Formula & Space group & System & Functional & Remark & Result \\
\hline
the reaction AlH2(N(CH3)3)* → AlH2* + N(CH3)3* on Al-terminated Al3Ti(110) & - & - & r2SCAN+rVV10//rev-vdW-DF2 & the same calculation in rev-vdW-DF2 missed its lab check & reaction barrier measured from the adsorbed reactant 0.73 eV \\
MgO & Fm-3m & Ag on Mg's site, in its lowest form at each charge & HSE & not checked against measurements & charge-state transition level (0/-) referenced to the VBM 2.64 eV; pressure coefficient of ε(0/-1) − E$_{V}$ 27 meV/GPa; pressure coefficient of the energy separation from the (0/-1) level up to the CBM 38 meV/GPa \\
bare Cu(100) surface & - & ordered monolayer of the phosphonic acid C10H6F17O3P (R-PO(OH)2 → RPO3* + H2, R = 1H,1H,2H,2H-perfluorodecyl), packing density 2.25 molecules/nm², 1 per supercell & optB88-vdW on rev-vdW-DF2 geometries & not checked against measurements; noisy by about 0.05 eV & φ (uncoated substrate) 4.85 eV \\
surface decomposition of SiHF$_{2}$* to SiHF* + F* on the Si termination of tetragonal-phase WSi$_{2}$(112) & - & - & harmonic transition-state theory on RPBE//rev-vdW-DF2 & the surface itself rearranges; no saddle, as the path falls straight to the products & log10(k$_{1}$/s⁻¹), forward step, T = 200 °C 5.8; log10(k$_{1}$/s⁻¹), forward step, T = 300 °C 6.8; log10(k$_{1}$/s⁻¹), forward step, T = 400 °C 7.6; log10 of the reverse rate constant in s⁻¹ at 300 °C, per site at unit coverages 6.4 \\
aqueous-phase [Ru(C$_{2}$O$_{4}$)(H$_{2}$O)$_{4}$]+ & - & octahedral, doublet, ligand bound by 2 carboxyl O; ligand, in any protonation state: oxalate & ωB97M-V/SMD//B3LYP-D4 with 12 explicit outer waters & - & net IAO charge on the outer-sphere waters 0.54 e \\
α-cristobalite SiO$_{2}$(101) slab terminated with NH$_{2}$ at 4.9 groups/nm² & - & reaction N-H* + RuO4 → N-RuO3(OH)*, at a gas pressure of 10 Pa, in a 1.63 nm² simulation cell & transition-state theory on optB88-vdW//r2SCAN+rVV10 & r2SCAN+rVV10 missed its lab check on sticking probabilities; the product can fall back, so it assumes a further step that takes 1 s; the slab has a lower form; the surface is metastable, as it has a lower form & lg(r$_{net}$ / s⁻¹) per site, competing pathways excluded, T = 150 °C -17.5; lg(r$_{net}$ / s⁻¹) per site, competing pathways excluded, T = 250 °C -16.7; lg(r$_{net}$ / s⁻¹) per site, competing pathways excluded, T = 350 °C -16.1; lg(r$_{net}$ / s⁻¹) per site, competing pathways excluded, T = 450 °C -15.6 \\
O$_{2}$* → 2 O* on N/Ti-terminated TiN(100) & - & - & optB88-vdW//rev-vdW-DF2 & the same calculation in rev-vdW-DF2 missed its lab check; no saddle was found on the path & E$_{a}$ along the proposed path (from the adsorbed reactant) 0.01 eV; highest energy on the proposed pathway, relative to the vapour-phase reactant -3.19 eV \\
rutile TiO$_{2}$ & - & (100) film strained 50% of the way to the lattice of IrO2, space group P42nm, the ideal rutile cell's axes & LDA & not checked against measurements; functionals give different space groups; the cell is polar, so this may be a frozen ferroelectric's response; undoped rutile TiO2 comes out much too soft & ionic contribution to the polarization based on formal charges 21.5 μC/cm2 \\
amorphous mixed oxide of indium, gallium and zinc in the atomic proportions 3:2:1 & - & O atom (neighbours Ga at 1.80 Å (which has 3 O), In at 2.13 Å (6 O), In at 2.61 Å (6 O); 3.09 Å from the defect) at an O vacancy (charge +1; the missing O was bonded to 2 In and 2 Ga; nearest metals Ga at 1.8 Å, Ga at 1.9 Å, In at 2.2 Å, In at 2.4 Å and Ga at 3.5 Å) & LAK on r2SCAN geometries & not checked against measurements; a learned potential made the glass; this form is never the stable one in HSE06 & ¹⁷O isotropic hfcc -50.2 MHz; smallest-magnitude ¹⁷O A-tensor principal component -37.2 MHz; ¹⁷O hyperfine principal value (intermediate in magnitude) -37.3 MHz; ¹⁷O hyperfine tensor eigenvalue of greatest magnitude -76.1 MHz \\
Fe4 cluster adsorbed on monolayer MoS$_{2}$ & - & lowest-energy isomer identified, without surface reaction & GGA-PBEsol & the same calculation in r2SCAN+rVV10 missed its lab check & cluster binding energy per atom vs. separated adatoms on the surface (positive = bound) 0.75 eV; formation energy per atom with respect to bulk metal 2.03 eV; average energy per atom needed to remove all atoms of the cluster from the surface to vacuum as free atoms 3.62 eV \\
hydroxylated ZrO$_{2}$($\bar{1}$11) in the monoclinic phase, with 4.5 bridging OH/nm² & - & reaction O-H* + SiMe2(NMe2)2 → O-SiMe2(NMe2)* + HNMe2 (SiMe2(NMe2)2 = bis(dimethylamino)dimethylsilane), at a gas pressure of 10 Pa, in a 1.33 nm² simulation cell & transition-state theory on ωB97M-V//r2SCAN+rVV10 & r2SCAN+rVV10 missed its lab check on sticking probabilities; includes a rearrangement of the surface & lg(r$_{net}$ / s⁻¹) per site, competing pathways excluded, T = 150 °C -0.2; lg(r$_{net}$ / s⁻¹) per site, competing pathways excluded, T = 250 °C 1.0; lg(r$_{net}$ / s⁻¹) per site, competing pathways excluded, T = 350 °C 0.4; lg(r$_{net}$ / s⁻¹) per site, competing pathways excluded, T = 450 °C -0.1 \\
polar o-phase (Pca21) HfO$_{2}$ (001) film with 6 layers of metal ions and vacuum on both sides & - & polar axis c, 1×2 cell, with 2 × (OH⁻ added on the positive face and H⁺ added on the negative face), doped with 1 Si for Hf per 52 Å² cell, dopants in the middle layers & r2SCAN on r2SCAN+rVV10 geometries & not checked against measurements & Si solution energy E$_{sol}$ (α-cristobalite as source, monoclinic HfO$_{2}$ as by-product) 1.466 eV per Si \\
amorphous mixed oxide of indium, gallium and zinc in the atomic proportions 1:2:1 & - & In atom (neighbours O at 2.14, 2.27, 2.28, 2.33 and 2.33 Å; H at 1.79 and 2.40 Å; nearest metal Ga at 3.05 Å; 1.79 Å from the defect) at an O vacancy holding two H (charge 0; as two H on metals; the missing O was bonded to 1 In, 2 Ga and 1 Zn; nearest metals Zn at 1.9 Å, Ga at 2.0 Å, In at 2.2 Å, Ga at 3.0 Å and Ga at 3.2 Å) & LAK on r2SCAN geometries & such values missed their lab check, which had only other elements; a learned potential made the glass; includes a lasting rearrangement of the glass & QCC C_Q for In-115 -364 MHz; quadrupole asymmetry parameter η 0.61 \\
tetragonal (P42/nmc) HfO2 with C on 6.25% of the cation sites & - & stress-free, one quasi-random Hf30C2O64 cell & r2SCAN+rVV10 & the tetragonal cell is distorted, and is tetragonal only on average; the cell is held, and may deform if free & effective polar-mode frequency 250 1/cm \\
orthorhombic palladium monosilicide & - & - & GGA-PBEsol & not checked against measurements & total Fermi surface area, summed over both spins 22.2 Å⁻²; Fermi velocity averaged over the Fermi surface 8.06 ×10⁵ m/s; Fermi-level DOS per atom 0.257 states/(eV atom) \\
SiMe3(NMe2) adsorbed on Si(111), with one Cl on each top Si atom & - & not dissociated, surface concentration 0.87E14 cm-2 & RPBE-D3//r2SCAN+rVV10 & not checked against measurements & adsorption energy (negative if bound) -0.43 eV \\
octafluorocyclobutane adsorbed on amorphous Al2O3 with 7.2 OH per nm² & - & not dissociated, surface concentration 0.90E14 cm-2 & r2SCAN+rVV10 & one small patch, and a learned potential made the glass; the surface is metastable, as it has a lower form; a bond of the surface opens & energy cost of deforming the surface to its adsorbed geometry 0.02 eV; deformation energy of the adsorbate 0.03 eV; interaction energy (E$_{int}$) of the distorted fragments, adsorbate and surface -0.81 eV; E$_{c}$^nl contribution to E$_{ads}$ -0.39 eV \\
gaseous GeMeI3 & - & name: triiodo(methyl)germane & binary-encounter-Bethe (BEB) theory on Hartree-Fock orbitals with an ωB97M-V threshold & not checked against measurements & peak total electron-impact ionisation cross-section 21.2 Å²; electron energy at which the ionization cross section peaks 56 eV \\
the gas-phase dissociative electron attachment e⁻ + GeHF2Cl → GeHFCl + F⁻ & - & - & PBE0-D3(BJ)//ωB97X-D3(BJ) & not checked against measurements & thermodynamic energy threshold E$_{thr}$ at 0 K 1.98 eV \\
reaction MoCp(CO)3* → Mo(CO)3* + (Cp)* on Mo(110) & - & - & harmonic transition-state theory on optB88-vdW//rev-vdW-DF2 & the same calculation in rev-vdW-DF2 missed its lab check on barriers; DFT didn't follow the whole path & log10(k$_{1}$/s⁻¹), forward step, T = 200 °C -13.4; log10(k$_{1}$/s⁻¹), forward step, T = 300 °C -8.8; log10(k$_{1}$/s⁻¹), forward step, T = 400 °C -5.6; log10 of the reverse rate constant in s⁻¹ at 300 °C, per site at unit coverages -6.1 \\
low-density a-InGaZnO$_{4}$ (ρ = 5.53 g/cm³) & - & O atom (bonded to 1 Ga and 2 Zn; 2.60 Å from the defect) at interstitial H (charge +1; as a hydroxyl; nearest metals Zn at 2.6 Å, In at 2.7 Å, In at 2.8 Å, Ga at 3.2 Å and Ga at 3.2 Å) & r²SCAN & not checked against measurements; a learned potential made the glass; includes a lasting rearrangement of the glass; without the cell's charged background, about 0.2 eV higher per unit of positive charge; with the core hole its sign may differ & initial-state O 1s core-level binding energy shift relative to the O average in the defect-free film 0.54 eV; change in the atom's initial-state O 1s binding energy on introducing the defect -0.32 eV \\
the gas-phase protolysis Ru(EtCp)(dmpd) + CH3OH → Ru(CH3O)(dmpd) + EtCpH & - & EtCpH: 1-ethylcyclopentadiene, dmpd: 2,4-dimethylpentadienyl & transition-state theory with Eckart tunneling on r2SCAN-D4//ωB97X-D3(BJ) & the same calculation in ωB97M-V missed its lab check on rates & log10 k at 100 °C (high-pressure limit, k in cm³ molecule⁻¹ s⁻¹) -33.7; log10 k at 200 °C (high-pressure limit, k in cm³ molecule⁻¹ s⁻¹) -28.8; log10 k at 300 °C (high-pressure limit, k in cm³ molecule⁻¹ s⁻¹) -26.2; log10 k at 400 °C (high-pressure limit, k in cm³ molecule⁻¹ s⁻¹) -24.5 \\
gas-phase reaction Zn(iPr-amd)(C2H5) → ZnH(iPr-amd) + C2H4 & - & iPr-amd: N,N'-diisopropylacetamidinate & optB88-vdW//PBE0-D3(BJ) & not checked against measurements & enthalpy of reaction at 298 K 93.2 kJ mol⁻¹ \\
clean Rh(111) surface & - & surface Rh atom (bonded to 9 Rh, and to Cl and Al of the adsorbate; 0.1 Å above the adsorbate-free surface's top heavy atom) beside reacted AlMe2Cl (split into CH3AlCl (on Rh) and CH3 (on Rh)), adsorbate coverage of 1.01 per nm² & r2SCAN on r2SCAN+rVV10 geometries & other products may be lower & ground-state QTAIM charge of Rh 0.04 e; Bader atomic charge q(Rh) in the core-hole final state, hole charge counted -0.07 e \\